First-principles data

## amorphous indium gallium zinc oxide with an atomic ratio of In:Ga:Zn = 2:1:1, O atom (bonded to 1 Ga and 2 Zn; 3.21 Å from the defect) at interstitial H (charge +1; as a hydroxyl; nearest metals Ga at 2.5 Å, Zn at 2.6 Å, In at 2.7 Å, Zn at 2.8 Å and In at 3.0 Å)
HSE06 on r²SCAN geometries results
remark: such values missed their lab check; a learned potential made the glass; includes a lasting rearrangement of the glass
electric quadrupole coupling constant C_Q of the O-17 nucleus: 4.05 MHz

## Ca-substituted perovskite SrTiO3 (4 Ca on Sr sites per 8 formula units), (110) layer, ε_biaxial = 0%, one quasi-random configuration, SG Pm, pseudocubic setting with a ≤ b
LDA results
remark: the same calculation in PBEsol on the r2SCAN+rVV10 structure missed its lab check; for one orientation of the dopants
optical dielectric constant along the a axis: 6.14
bb component of the electronic dielectric tensor: 5.72
ε_∞ along c: 6.16

## aqueous-phase reaction between HOCl and SiH2(GeH3)2 forming HCl and SiH2(GeH3)(OGeH3), 1 M undissociated species in pure water, implicit solvent only
LC-ωPBE-D3(BJ)/SMD//B3LYP-D4 results
remark: checked against only a few measurements
ΔG of reaction (25 °C): -331.0 kJ/mol

## NO adsorbed on Cu(111)
r²SCAN+rVV10//rev-vdW-DF2 results
remark: the same calculation in rev-vdW-DF2 missed its lab check
adsorbate binding energy (negative = attractive): -1.30 eV
energy of formation from NH3(g), H2O(g) and H2(g): 3.15 eV

## OH-terminated α-cristobalite SiO2(101) with 4.9 single Si-OH groups per nm², band of the umbrella of SiH3 bonded to O (one mode per cell) at the reacting site before the step O-SiH3* + H2O → O-SiH2(OH)* + H2 (earlier: SiH3(NiPr2) binds at O-H and loses NiPr2 as HNiPr2), 1.6 nm² supercell
rev-vdW-DF2 results
remark: not checked against measurements
integrated IR absorption intensity per cell, polarised along the surface normal: 190 km/mol

## hydroxylated monoclinic ZrO2(-111), with 4.5 bridging OH per nm², reaction [C4H9O]* + Ru(tmm)(CO)3 → [C4H9O]Ru(tmm)(CO)2* + CO (Ru(tmm)(CO)3 = tricarbonyl(trimethylenemethane)ruthenium) at a full inhibitor layer of butanal (bound by butanal + H* → C4H9O*; 3.0 per nm²), 1.33 nm² cell
optB88-vdW//r²SCAN+rVV10 results
remark: not checked against measurements; an unconfirmed saddle
transition-state level, with the zero of energy at the separated reactants: 1.31 eV
energy barrier with respect to the adsorbed state: 2.07 eV

## 5-layer stack of BN in Ab Ca Ac Ca Ac stacking, bottom-up stacking notation, uppercase anions
LDA results
remark: not checked against measurements
V_2 − V_1 (mean electrostatic potential at each layer's atoms, layers numbered from the bottom): -128.7 mV
V_3 − V_2 (mean electrostatic potential at each layer's atoms, layers numbered from the bottom): -2.4 mV
V_4 − V_3 (mean electrostatic potential at each layer's atoms, layers numbered from the bottom): -0.2 mV
V_5 − V_4 (mean electrostatic potential at each layer's atoms, layers numbered from the bottom): -17.1 mV

## the gas-phase dissociation SiMe2F2 → SiMe2F + F
PBE0-D3(BJ)//ωB97X-D3(BJ) results
remark: not checked against measurements
BDE(0 K): 6.75 eV

## α-aluminum oxide (R-3c, #167), point defect Ag_Al, orientationally averaged, 1×10²⁰ cm⁻³ defects in the -2 charge state, Ag displaced from the lattice site on relaxation, without phonon–carrier scattering
HSE06 (partly with r²SCAN force constants) + T-matrix and Boltzmann transport results
remark: the same calculation in r2SCAN missed its lab check on dopants that give free carriers; the defect's scattering is probably a little low; may not be converged in the phonon mesh
relative reduction in κ_ph (300 K): 34 %
defect contribution to the thermal resistivity at 300 K: 14 m K/kW

## an O vacancy holding two H in amorphous Ga-Zn oxide (Ga:Zn = 1:5), mean over sites
HSE06 results
remark: a learned potential made the glass; not checked against measurements
ΔE‡ of the lowest-barrier H hop among metals, defect charge 0: 0.69 eV
lowest single-step E_a (2 M–H → M–H + O–H, q = 0): 1.96 eV
lowest energy barrier for two metal-bonded hydrogen atoms to combine into H2 in a single hop (charge state 0): 1.88 eV

## an isolated pair of neutral Ga and Kr atoms, lowest electronic state found, relative to the separate atoms
scalar-relativistic PBE0 results
remark: not checked against measurements
potential energy of interaction with the atoms 0.25 Å apart: 11288.7 eV
potential energy of interaction with the atoms 0.3 Å apart: 7322.8 eV
potential energy of interaction with the atoms 0.35 Å apart: 4874.1 eV
potential energy of interaction with the atoms 0.4 Å apart: 3405.7 eV
potential energy of interaction with the atoms 0.45 Å apart: 2438.8 eV
potential energy of interaction with the atoms 0.5 Å apart: 1777.1 eV

## amorphous In-Zn oxide (In:Zn = 1:1), O atom (bonded to 4 Zn; 2.62 Å from the defect) at interstitial H (charge -1; as H on metal; nearest metals Zn at 1.7 Å, In at 1.9 Å, Zn at 2.5 Å, Zn at 3.2 Å and In at 3.3 Å)
HSE06 on r²SCAN geometries results
remark: such values missed their lab check; a learned potential made the glass; usually not the lowest form at this charge
electric quadrupole coupling constant C_Q of the O-17 nucleus: 1.96 MHz

## wurtzite-structure AlN with 33.3% of its cation sites occupied by Y, (0001) growth plane, +1% biaxial strain, disorder represented by a single quasi-random Al32Y16N48 supercell
r²SCAN+rVV10 results
remark: not checked against measurements
cell length a: 3.379 Å
cell length c: 5.114 Å

## reaction Rh(chd)* → Rh* + chd* on Rh(111), chd: 1,3-cyclohexadiene
RPBE//rev-vdW-DF2 results
remark: this method puts whole depositions too far uphill
reaction energy with each species adsorbed separately: 0.85 eV

## Pca2₁ Hf0.5Zr0.5O2 with 9.38% Zn on cation sites, compensated by vacancies on 4.69% of O sites, stress-free, Zr15Hf14Zn3O61 SQS supercell, one configuration
r²SCAN+rVV10 results
mean BEC of Zn: 2.45 e
mean BEC of Hf: 5.14 e
mean BEC of Zr: 5.29 e
mean BEC of O: -2.60 e

## amorphous MoO3 with 4.1 OH/nm² (model of the native oxide on Mo), methoxo(methyl)bis(methylcyclopentadienyl)hafnium adsorbed, in-plane cell area 1.46 nm², pressure of the gas 10 Pa
transition-state theory on r²SCAN+rVV10 results
remark: not checked against measurements; a lower, reacted state exists; an electron probably moves on adsorption; one patch of a glass that a learned potential made
log10(θ) at adsorption-desorption equilibrium for the intact molecule, 250 °C, reactions ignored: -5.6

## t-phase HfO2 (space group P42/nmc), polar-phase (001) in-plane lattice, ε_∥ = +1%, this phase in its lowest-energy epitaxial orientation
LDA results
remark: not checked against measurements
smallest pseudocubic lattice constant: 4.977 Å
second-longest pseudocubic lattice parameter: 5.027 Å
longest pseudocubic lattice parameter: 5.234 Å

## HBr* + O* → OH* + Br* step on the Si-terminated (110) facet of Mo3Si
harmonic transition-state theory on rev-vdW-DF2 results
remark: this method missed its lab check on barriers; no saddle was found on the path
log10 k_b (s⁻¹ per site, unit coverages) at 300 °C: 4.6

## the gas-phase dissociative electron attachment e⁻ + ScCl2(SMe) → ScCl2 + SMe⁻
PBE0-D3(BJ)//ωB97X-D3(BJ) results
remark: not checked against measurements
0 K thermochemical threshold energy: 2.05 eV

## oxygen vacancy near the a-HfO2/a-InGaZn4O7 interface, 0.2 Å into the amorphous HfO2 from interface 1, total charge 0, reaction: the O vacancy + H2 → 2 H on its cations
HSE06 + transition-state theory with a kT/h prefactor results
remark: one path at one site in one model; more than one step, with one saddle converged; not checked against measurements
decadic logarithm of the forward rate constant in 1/s, corrected for zero-point energy, at 125 °C: 7.7
decadic logarithm of the forward rate constant in 1/s, corrected for zero-point energy, at 400 °C: 10.1
log10 of the backward rate constant in s⁻¹, including ZPE correction, at 125 °C: -12.7
log10 of the backward rate constant in s⁻¹, including ZPE correction, at 400 °C: -2.0

## bare Co(0001) surface relative to amorphous SiO2 with 4.1 OH nm⁻², initial uptake of bis(cyclopentadienyl)cobalt after the inhibitor (dimethylamino)trimethylsilane (100 Pa; a full layer wherever it stays), precursor pressure at the surface 10 Pa
transition-state theory on rev-vdW-DF2//r²SCAN+rVV10 (no better than guessing on published processes) results
remark: this method missed its lab check on sticking probabilities; first steps on ideal surfaces, not a film's selectivity; one patch of a glass that a learned potential made; the slab has a lower form; this approach missed its lab check on selectivity; uptake on Co(0001) may be too high; uptake on SiO2 is rough
log10 of the Co(0001)/SiO2 uptake rate ratio at 150 °C: 34.8
log10 of the Co(0001)/SiO2 uptake rate ratio at 250 °C: 30.8

## a-InGaZnO4 cooled at a rate of 270 × 10¹² K/s, O atom (neighbours Ga at 1.88 Å (which has 4 O), Ga at 1.89 Å (4 O), Ga at 2.01 Å (4 O); 2.16 Å from the defect) at an O vacancy holding one H (charge +1; as H on metal; the missing O was bonded to 2 In and 2 Ga; nearest metals Ga at 1.8 Å, In at 2.1 Å, Ga at 2.3 Å, In at 2.5 Å and In at 3.6 Å)
r2SCAN results
remark: such values missed their lab check; a learned potential made the glass
electric quadrupole coupling constant C_Q of the O-17 nucleus: 5.72 MHz
asymmetry parameter η of the electric field gradient tensor: 0.38

## elementary step CH3N(CH2)NH2* + * → CH3N(CH)NH2* + H* on Ru(0001)
RPBE//rev-vdW-DF2 results
activation barrier relative to the adsorbed reactant: 0.57 eV

## cyclo[CH2CH2CH2CHCH]* → cyclo[CH2CH2CHCHCH]* + H* on the Si-terminated (111) surface of NiSi2
r²SCAN+rVV10//rev-vdW-DF2 results
remark: the same calculation in rev-vdW-DF2 missed its lab check
activation barrier relative to the adsorbed reactant: 1.03 eV
apparent activation barrier, referenced to the gas-phase reactant: -0.36 eV

## gaseous TaF5(CO)⁺, doublet, rearranged, cation of: carbonylpentafluorotantalum
ωB97X-D3(BJ) results
Ta Hirshfeld charge: 1.20 e
Hirshfeld q_min(F): -0.13 e
maximum Hirshfeld partial charge among the F atoms: 0.08 e
Hirshfeld spin density on Ta: 0.01
lowest spin population on an individual fluorine atom from Hirshfeld analysis: 0.00
max. Hirshfeld spin on any one F atom: 0.14

## a polycrystalline CsCl-type IrAl interconnect line with no liner, trench twice as deep as wide, 295 K, diffuse walls, grains as long as the conductor is wide
r²SCAN + a Boltzmann-Landauer line model results
remark: not checked against measurements; some of the line model's inputs missed their lab checks; the comparison may favor copper; the functionals differ widely on the bulk resistivity; the grain boundaries' resistance may not be converged
resistance ratio to a Cu line with a 2 nm liner in a 10 nm wide trench: 4.98
resistance ratio to a Cu line with a 2 nm liner in a 20 nm wide trench: 7.59
resistance ratio to a Cu line with a 2 nm liner in a 50 nm wide trench: 7.38

## interstitial oxygen in amorphous indium zinc oxide (In:Zn = 2:1), charge -2, as an oxide ion, with O bonded to In at 2.11 Å, In at 2.14 Å, In at 2.17 Å, In at 2.27 Å
r2SCAN results
remark: a learned potential made the glass
largest harmonic vibrational wavenumber with only the defect atoms free to move: 562 cm^-1
QTAIM charge of that O atom: -1.29 e

## pristine rutile SnO2(110), reaction Sn* + 4 CH3COOH(g) → Sn vacancy holding 4 H + Sn(CH3COO)4(g) at a top Sn atom (originally bonded to 5 O), surface unit cell of 1.29 nm²
r²SCAN+rVV10 results
remark: this method missed its lab check on which materials etch; sensitive to the slab's thickness
overall reaction energy, normalized per atom removed: -2.34 eV

## amorphous WO3 with an OH density of 4.1 nm⁻², as a model of native W oxide, bis(cyclopentadienyl)dimethylhafnium adsorbed, 1.46 nm² surface unit cell
transition-state theory on HSE06-D3(BJ)//r²SCAN+rVV10 results
remark: not checked against measurements; one patch of a glass that a learned potential made
Arrhenius desorption activation energy of the intact molecule at 250 °C: 0.75 eV
log10 k_des (k_des in s⁻¹) for desorption of the intact molecule at 150 °C: 8.8
log10 k_des (k_des in s⁻¹) for desorption of the intact molecule at 250 °C: 10.6
log10 k_des (k_des in s⁻¹) for desorption of the intact molecule at 350 °C: 11.7
log10 k_des (k_des in s⁻¹) for desorption of the intact molecule at 450 °C: 12.5

## Cl-doped amorphous In-Zn-O (one Cl_O, In:Zn = 1:3)
HSE06 (relaxed in HSE06) results
remark: a learned potential made the glass; not checked against measurements
SD over sites of the energy of incorporation from ½Cl2 into an existing oxygen vacancy (charge 0 before, +1 after, Fermi level at the conduction band edge): 0.63 eV
SD over sites of the energy of incorporation from ½Cl2 into an existing oxygen vacancy (charge +2 before, +1 after, Fermi level at the conduction band edge): 0.73 eV

## rhombohedral LAO (R-3c, #167), point defect Ru_Al
r²SCAN with HSE06 band edges results
lowest value of q among the stable charge states: -1 e

## amorphous Ga-Zn oxide (Ga:Zn = 2:1), O atom (neighbours Ga at 1.90 Å (which has 4 O), Ga at 1.94 Å (3 O), Zn at 1.97 Å (4 O), Zn at 2.12 Å (4 O); 2.9 Å from the defect) at interstitial H (charge -1; as H on metal; nearest metals Ga at 1.6 Å, Ga at 1.9 Å, Ga at 2.6 Å, Zn at 2.7 Å and Zn at 3.2 Å)
HSE06 ΔSCF on r²SCAN geometries results
remark: not checked against measurements; a learned potential made the glass; usually not the lowest form at this charge; without the cell's charged background, about 0.2 eV higher per unit of positive charge
O 1s chemical shift in binding energy, referenced to the average of all O sites in the defect-free film: 0.34 eV